{"compound": "[SnCl2(OH)3(H2O)]− in water", "system": "octahedral, singlet", "method": "B3LYP-D4/C-PCM with 12 explicit outer waters", "mean Sn–Cl bond distance [Å]": 2.508, "average tin–hydroxide bond distance [Å]": 2.047, "Sn–water bond distance (avg.) [Å]": 2.224, "no. of H-bonds donated to outer H₂O": 5, "number of hydrogen bonds accepted from outer-sphere water molecules": 7}
{"compound": "elementary step HCN* → CH* + N* at the Al/Co-terminated (110) surface of CoAl", "method": "RPBE//rev-vdW-DF2", "remark": "not checked against measurements", "energy of reaction with all species adsorbed separately [eV]": 0.13}
{"compound": "the asymmetric 24.7° tilt grain boundary about [110], (-6 6 5)/(-7 7 1) in fcc Cu", "method": "LAK + Landauer transport", "remark": "the same calculation in r2SCAN missed its lab check; a lower structure may exist; may depend on the cell's size", "resistance–area product (RA) [fΩ m²]": 0.230, "mean electron reflectance with the (-6 6 5) grain as the incident side [%]": 18.7, "mean electron reflectance with the (-7 7 1) grain as the incident side [%]": 22.8, "conductance per area from the Landauer formula [×10¹⁵ S/m²]": 0.9021}
{"compound": "amorphous In2O3", "system": "In atom (with a share of the trapped electrons; neighbours O at 2.09, 2.20 and 2.27 Å; nearest metal In at 3.09 Å; 1.62 Å from the defect) at an O vacancy (charge 0; the missing O was bonded to 4 In; nearest metals In at 1.6 Å, In at 2.1 Å, In at 2.1 Å and In at 2.7 Å)", "method": "LAK on r2SCAN geometries", "remark": "such values missed their lab check, which had only other elements; a learned potential made the glass; it may ionize in a larger cell; the sign means little, as η is near 1", "¹¹⁵In quadrupole coupling C_Q (eQV_zz/h) [MHz]": -243, "quadrupolar asymmetry parameter ηQ": 0.89}
{"compound": "gaseous CdI2", "system": "name: cadmium diiodide", "method": "ωB97X-D3(BJ)", "harmonic normal-mode frequency no. 1 of 4 counted from the lowest [1/cm]": 54, "harmonic normal-mode frequency no. 2 of 4 counted from the lowest [1/cm]": 56, "harmonic normal-mode frequency no. 3 of 4 counted from the lowest [1/cm]": 161, "harmonic normal-mode frequency no. 4 of 4 counted from the lowest [1/cm]": 287}
{"compound": "freestanding (111)-oriented Hf0.5Zr0.5O2 thin film 5 cation layers thick, cut from the ferroelectric orthorhombic Pca2_1 phase", "system": "polar axis c, Hf and Zr in alternate planes, in-plane lattice relaxed, with areas as cut, with 1 × (OH⁻ added on the positive face and H⁺ added on the negative face) per 45 Å² cell", "method": "r2SCAN+rVV10", "remark": "not checked against measurements", "average nearest-neighbour bond length in cation plane 1 starting from the polarisation's positive face [Å]": 2.136, "average nearest-neighbour bond length in cation plane 2 starting from the polarisation's positive face [Å]": 2.132, "average nearest-neighbour bond length in cation plane 3 starting from the polarisation's positive face [Å]": 2.130, "average nearest-neighbour bond length in cation plane 4 starting from the polarisation's positive face [Å]": 2.129, "average nearest-neighbour bond length in cation plane 5 starting from the polarisation's positive face [Å]": 2.108}
{"compound": "the gas-phase reaction HBr → Br + H", "method": "PBE0-D3(BJ)", "remark": "not checked against measurements", "heat of reaction, ΔH, at 298 K [kJ/mol]": 354.5, "reaction entropy at 298 K and 1 bar [J/(mol K)]": 91}
{"compound": "Cl–Si(100)(2×1) with one Si–Cl bond per dimer atom", "system": "O atom (bonded to 2 Si of the surface) of reacted N2O (split into N2 (with no bond to the surface) and O (on Si)), coverage 0.85 per nm²", "method": "r2SCAN ΔSCF on r2SCAN+rVV10 geometries", "remark": "not checked against measurements; other products may be lower", "chemical shift ΔEb of the oxygen 1s binding energy relative to oxygen bonded to nitrogen in N2O vapour [eV]": -4.74, "initial-state contribution to the O 1s core-level shift relative to O bonded to N in gas-phase N2O [eV]": -1.38, "final-state contribution to the O 1s core-level shift relative to O bonded to N in gas-phase N2O [eV]": -3.36}
{"compound": "amorphous ternary oxide containing indium and zinc in a mole ratio of 2 to 1", "system": "Zn atom (bonded to 5 O; 3.26 Å from the defect) at an O vacancy holding two H (charge +2; as one H on metal and a hydroxyl; the missing O was bonded to 2 In and 2 Zn; nearest metals In at 2.0 Å, Zn at 2.1 Å, In at 2.7 Å, Zn at 3.3 Å and Zn at 3.4 Å)", "method": "r²SCAN", "remark": "not checked against measurements; a learned potential made the glass; without the cell's charged background, about 0.2 eV higher per unit of positive charge; with the core hole its sign may differ", "Zn 1s XPS binding energy shift (initial-state approximation) referenced to the mean of all Zn sites in the defect-free film [eV]": -0.30, "initial-state zinc 1s core-electron binding energy minus that of the same atom without the defect [eV]": 0.17}
{"compound": "(10-16) twin boundary in TaN of WC structure type", "method": "r²SCAN", "remark": "not checked against measurements", "GB energy [J/m2]": 2.670, "BFV (boundary free volume per unit area) [Å]": 0.26}
{"compound": "Ge (germanium)", "space_group": "Fd-3m", "system": "30° Shockley partial, Burgers vector 1/6⟨112⟩, line along ⟨110⟩, glide plane (111), core structure: glide set, with its core atoms paired along the line, dipole array with cores 19 Å apart", "method": "HSE06 on r2SCAN geometries", "remark": "this method missed its lab check", "energy of the highest occupied state above the bulk valence band maximum, for a bulk band gap of 0.77 eV [eV]": 0.11, "E_LUMO − E_VBM(bulk) (bulk Eg = 0.77 eV) [eV]": 0.61}
{"compound": "gas-phase dissociative ionization e⁻ + SnMe2(SiH3) → SnMe(SiH3) + CH3⁺ + 2 e⁻", "method": "PBE0-D3(BJ)//ωB97X-D3(BJ)", "remark": "not checked against measurements", "reaction threshold energy from thermochemistry at 0 K [eV]": 11.82}
{"compound": "amorphous SiO2 functionalized with Si-CH3 at 4.1 groups per nm²", "system": "etch step (*O)2Si(CH3)2 + HF(g) + H2O(g) → (*O)2SiF(CH3) + CH4(g) + H2O(g) (HF replacing CH3, with H2O as the proton's relay), at the Si that starts bonded to O at 1.64, O at 1.65, C at 1.84 and C at 1.85 Å, whose 1.85 Å bond breaks, 1.45 nm² cell", "method": "r2SCAN+rVV10", "remark": "may include the release of crowding strain; one patch of a glass that a learned potential made; one site of one small amorphous model", "vacuum-aligned highest occupied level of the product slab, free of gaseous products [eV]": -7.76, "vacuum-referenced energy of the slab's lowest unoccupied state after reaction and desorption of any volatile product [eV]": -1.28, "Δμ per cell along the outward normal (final minus initial surface, any gaseous product removed) [e Å]": -0.15}
{"compound": "an isolated pair of neutral Mn and W atoms", "system": "lowest electronic state found, relative to the separate atoms", "method": "scalar-relativistic ωB97M-V", "remark": "not checked against measurements", "energy relative to the separated atoms at R = 0.7 Å [eV]": 674.7, "energy relative to the separated atoms at R = 0.8 Å [eV]": 373.7, "energy relative to the separated atoms at R = 0.9 Å [eV]": 212.2}
{"compound": "clean TiN(100) surface", "system": "MoO2Cl2 adsorbed on a full inhibitor layer of trichloro(propyl)silane (bound by Si(nPr)Cl3 → SiC3H7Cl2* + Cl*; 1.7 per nm²), less one molecule per cell,, 1.78 nm² cell", "method": "rev-vdW-DF2//r2SCAN+rVV10", "remark": "not checked against measurements; its electronic state is in doubt", "E_ads of the molecule (negative = bound) [eV]": -3.66}
{"compound": "α-Al2O3(0001), hydroxylated, 15.3 bridging OH groups/nm²", "system": "reaction Ru(chd)(CO)3 → Ru(chd)(CO)2* + CO (neutral ligand's displacement; chd = 1,3-cyclohexadiene), 1.37 nm² cell", "method": "ωB97M-V//r2SCAN+rVV10", "remark": "not checked against measurements", "adsorption energy of the reactant before it reacts (negative values mean binding) [eV]": -0.80, "reaction energy with both reactants and products at infinite separation [eV]": 1.16, "reaction energy at the most stable site found, from separated reactants to separated products [eV]": 0.28, "reaction energy from separated reactants to adsorbed products, before desorption [eV]": 0.91, "desorption energy E_des (gaseous product) [eV]": 0.24}
{"compound": "SiBr4(ads) → SiBr3(ads) + Br(ads) on Si-terminated TaSi2(10-12)", "method": "rev-vdW-DF2", "length of the breaking Si-Br bond in the transition state [Å]": 2.38, "ν_imag of the transition state (magnitude, slab frozen) [1/cm]": 68, "net QTAIM charge on the adsorbate in the transition state [e]": -0.21, "ΔE_ZPE‡ for the forward reaction [eV]": -0.02}
{"compound": "hydroxylated (001) surface of monoclinic HfO2, bearing 7.6 bridging OH groups per square nanometre", "system": "reaction O-H* + SiMe3(NMe2) → O-SiMe3* + HNMe2 (first ligand exchange), 1.06 nm² cell", "method": "r2SCAN+rVV10", "remark": "this method missed its lab check on barriers", "activation barrier from the adsorbed state [eV]": 0.71, "ETS relative to separated reactants [eV]": -0.25, "backward barrier from the adsorbed products [eV]": 1.24, "overall energy barrier including desorption (largest rise from any state to a later one) [eV]": 0.71}
{"compound": "Al(110) slab, initially bare, with S surface coverage of 8.9 atoms per square nanometre", "system": "reaction S(g) → S(surface), 0.90 nm² cell", "method": "rev-vdW-DF2//r2SCAN+rVV10", "remark": "r2SCAN+rVV10 missed its lab check; a rebuilt layer, which a real surface needn't reach", "avg. reaction energy, zero to current coverage [eV]": -5.05}
{"compound": "dissociation of adsorbed cyclo[CCHCH(O)CHCHCH] into cyclo[CCCH(O)CHCHCH]* and H* on Ir(211)", "method": "RPBE//rev-vdW-DF2", "transition-state energy relative to the adsorbed reactant [eV]": 0.77}
{"compound": "amorphous oxide with a metal composition of In:Ga:Zn = 3:1:1", "system": "In atom (bonded to 5 O and 1 H; to 6 O without the defect; 2.15 Å from the defect) at an O vacancy holding one H (charge -1; as H on metal; the missing O was bonded to 2 In and 1 Ga; nearest metals Ga at 1.9 Å, In at 2.2 Å, In at 2.5 Å, In at 3.5 Å and In at 3.7 Å)", "method": "LAK on r2SCAN geometries", "remark": "such values missed their lab check, which had only other elements; a learned potential made the glass; it may ionize in a larger cell; metals trap two of the electrons, and in HSE06 such forms are almost never as stable as charge +1", "¹¹⁵In quadrupole coupling C_Q (eQV_zz/h) [MHz]": 251}
{"compound": "MoSi2 (molybdenum disilicide)", "system": "step along [1-11] on the (110) surface, C11b structure, unreconstructed, one layer high, from the vicinal (3 2 -1) surface with terraces 9.8 Å wide, second lowest-energy edge termination in PBEsol at midway chemical potentials, whose least coordinated atom is Si with 5 neighbours, with 1 more Si atom per period than the crystal and its terraces would have", "method": "PBEsol", "relaxation-induced lowering of the step energy E_step per repeat unit along the edge [meV]": 103, "total coordination deficit per step period relative to the terraces (r_cut = 3.13 Å)": 4, "unit cell length along the step edge [Å]": 4.52, "step height h [Å]": 2.26}
{"compound": "famatinite Cu3SbS4", "space_group": "I-42m", "system": "r2SCAN structure", "method": "PBEsol", "remark": "it has a gap, or nearly one, in some functional, so may be no metal", "mean Fermi velocity vF [×10⁵ m/s]": 2.85}
{"compound": "wurtzite AlN doped with 33.3% Sc on the cation sites", "system": "stress-free, one quasi-random Al32Sc16N48 cell", "method": "r2SCAN+rVV10", "cell volume normalized per cation site [Å^3]": 23.01, "axial ratio c/a": 1.532, "ū (cell-averaged internal parameter)": 0.3949}